formula  space group  theory  result
Ba2CuMn(P2O7)2  P1  r2SCAN+U  elastic constant (C11) 192 GPa; elastic constant (C12) 38.4 GPa; elastic constant (C13) 48.4 GPa; elastic constant (C22) 67.1 GPa; elastic constant (C23) 27.7 GPa; elastic constant (C33) 139 GPa
La8Mg2Zn  C2/m  r2SCAN  elastic constant (C11) 61.8 GPa; elastic constant (C12) 16.3 GPa; elastic constant (C13) 14.9 GPa; elastic constant (C22) 57.0 GPa; elastic constant (C23) 21.1 GPa; elastic constant (C33) 63.4 GPa
Sr3TiO5  I4/mcm  r2SCAN  elastic constant (C11) 139 GPa; elastic constant (C12) 36.2 GPa; elastic constant (C13) 63.3 GPa; elastic constant (C33) 158 GPa; elastic constant (C44) 54.9 GPa; elastic constant (C66) 43.5 GPa
Fe2PtGe  P4/mmm  r2SCAN  elastic constant (C11) 218 GPa; elastic constant (C12) 172 GPa; elastic constant (C13) 122 GPa; elastic constant (C33) 263 GPa; elastic constant (C44) 33.8 GPa; elastic constant (C66) 110 GPa
C16H20Gd2O20S2  P-1  r2SCAN+rVV10  elastic constant (C24) 2.3 GPa; elastic constant (C25) -3.1 GPa; elastic constant (C26) 2.5 GPa; elastic constant (C34) -4.6 GPa; elastic constant (C35) -5.9 GPa; elastic constant (C36) 2.8 GPa
C16H22Ce2O14P4  P-1  r2SCAN+rVV10  elastic constant (C24) -0.9 GPa; elastic constant (C25) -6.0 GPa; elastic constant (C26) 6.5 GPa; elastic constant (C34) 14.9 GPa; elastic constant (C35) -4.9 GPa; elastic constant (C36) 1.2 GPa
NiCoV4O12  P1  r2SCAN+U  elastic constant (C24) 5.4 GPa; elastic constant (C25) -5.7 GPa; elastic constant (C26) 9.0 GPa; elastic constant (C34) 6.6 GPa; elastic constant (C35) 8.7 GPa; elastic constant (C36) -4.1 GPa
YMnTe3  P21/m  r2SCAN+rVV10  elastic constant (C44) 22.8 GPa; elastic constant (C55) 21.3 GPa; elastic constant (C66) 26.4 GPa; elastic constant (C15) -0.4 GPa; elastic constant (C25) 3.6 GPa; elastic constant (C35) -0.9 GPa
La2IrGe  P21/m  r2SCAN  elastic constant (C46) -4.9 GPa
BaSb3  C2/m  r2SCAN+rVV10  elastic constant (C11) 55.7 GPa; elastic constant (C12) 21.5 GPa; elastic constant (C13) 22.1 GPa; elastic constant (C22) 61.5 GPa; elastic constant (C23) 13.4 GPa; elastic constant (C33) 60.4 GPa
Ca2In8Bi  P4/mmm  r2SCAN  elastic constant (C11) 56.6 GPa; elastic constant (C12) 23.2 GPa; elastic constant (C13) 35.4 GPa; elastic constant (C33) 64.0 GPa; elastic constant (C44) 13.1 GPa; elastic constant (C66) 20.0 GPa
Cr3PtB3  Cmcm  r2SCAN  elastic constant (C11) 295 GPa; elastic constant (C12) 98.1 GPa; elastic constant (C13) 152 GPa; elastic constant (C22) 269 GPa; elastic constant (C23) 103 GPa; elastic constant (C33) 344 GPa
GaAl2N3  Cc  r2SCAN  elastic constant (C46) -53.0 GPa
La2Mn2Ge2C  C2/m  r2SCAN  elastic constant (C11) 173 GPa; elastic constant (C12) 33.2 GPa; elastic constant (C13) 32.1 GPa; elastic constant (C22) 169 GPa; elastic constant (C23) 69.8 GPa; elastic constant (C33) 129 GPa
Hg2CdTe2S  Cmc21  r2SCAN+rVV10  elastic constant (C11) 68.0 GPa; elastic constant (C12) 41.6 GPa; elastic constant (C13) 33.5 GPa; elastic constant (C22) 65.4 GPa; elastic constant (C23) 33.9 GPa; elastic constant (C33) 82.3 GPa
PdSe2S2  P-1  r2SCAN  elastic constant (C45) -4.6 GPa; elastic constant (C46) 2.3 GPa; elastic constant (C56) 6.8 GPa
Mn2FePt  I-4m2  r2SCAN  elastic constant (C11) 208 GPa; elastic constant (C12) 130 GPa; elastic constant (C13) 91.1 GPa; elastic constant (C33) 216 GPa; elastic constant (C44) 102 GPa; elastic constant (C66) 117 GPa
PdSiSe3  C2/m  r2SCAN+rVV10  elastic constant (C11) 33.3 GPa; elastic constant (C12) 10.5 GPa; elastic constant (C13) 13.3 GPa; elastic constant (C22) 129 GPa; elastic constant (C23) 16.7 GPa; elastic constant (C33) 28.5 GPa
Na2Nb4O7(SeO3)4  P-1  r2SCAN  elastic constant (C45) -7.8 GPa; elastic constant (C46) -2.0 GPa; elastic constant (C56) 3.8 GPa
Y4B3C4  P-1  r2SCAN  elastic constant (C24) 7.7 GPa; elastic constant (C25) -1.9 GPa; elastic constant (C26) 2.1 GPa; elastic constant (C34) -12.1 GPa; elastic constant (C35) 18.3 GPa; elastic constant (C36) -8.7 GPa
Hg3(BO3)2  R-3c  r2SCAN+rVV10  elastic constant (C11) 140 GPa; elastic constant (C12) 61.4 GPa; elastic constant (C13) 41.1 GPa; elastic constant (C33) 36.8 GPa; elastic constant (C44) 13.5 GPa; elastic constant (C14) 10.1 GPa
Ba3MgRhO6  R-3c  r2SCAN  elastic constant (C11) 186 GPa; elastic constant (C12) 86.1 GPa; elastic constant (C13) 52.9 GPa; elastic constant (C33) 215 GPa; elastic constant (C44) 38.1 GPa; elastic constant (C14) 1.8 GPa
SmCu4Al8  I4/mmm  r2SCAN  elastic constant (C11) 209 GPa; elastic constant (C12) 69.8 GPa; elastic constant (C13) 62.3 GPa; elastic constant (C33) 210 GPa; elastic constant (C44) 70.1 GPa; elastic constant (C66) 82.2 GPa
Ti2Rh3Pt3  Pmmm  r2SCAN  elastic constant (C44) 177 GPa; elastic constant (C55) 178 GPa; elastic constant (C66) 175 GPa
FeAsP  P21/c  r2SCAN  elastic constant (C46) -0.3 GPa
K3Ta3O6(BO3)2  P-62m  r2SCAN  elastic constant (C11) 325 GPa; elastic constant (C12) 120 GPa; elastic constant (C13) 65.3 GPa; elastic constant (C33) 341 GPa; elastic constant (C44) 26.7 GPa
Ba5P5I3  C2/m  r2SCAN+rVV10  elastic constant (C11) 52.2 GPa; elastic constant (C12) 15.3 GPa; elastic constant (C13) 22.2 GPa; elastic constant (C22) 57.0 GPa; elastic constant (C23) 23.4 GPa; elastic constant (C33) 49.0 GPa
Ca2RuPtSn4  Amm2  r2SCAN  elastic constant (C44) 36.6 GPa; elastic constant (C55) 42.1 GPa; elastic constant (C66) 69.2 GPa
CrSn(BO3)2  P-1  r2SCAN+U  elastic constant (C45) 2.0 GPa; elastic constant (C46) -1.9 GPa; elastic constant (C56) -31.9 GPa
Rb3BS3  P21/c  r2SCAN+rVV10  elastic constant (C11) 18.2 GPa; elastic constant (C12) 12.9 GPa; elastic constant (C13) 13.4 GPa; elastic constant (C22) 40.3 GPa; elastic constant (C23) 12.7 GPa; elastic constant (C33) 40.9 GPa
Ti5V  Amm2  r2SCAN  elastic constant (C11) 151 GPa; elastic constant (C12) 82.2 GPa; elastic constant (C13) 85.1 GPa; elastic constant (C22) 132 GPa; elastic constant (C23) 95.9 GPa; elastic constant (C33) 155 GPa
K3GaO3  C2/m  r2SCAN  elastic constant (C11) 93.0 GPa; elastic constant (C12) 21.1 GPa; elastic constant (C13) 48.5 GPa; elastic constant (C22) 64.8 GPa; elastic constant (C23) 24.4 GPa; elastic constant (C33) 62.7 GPa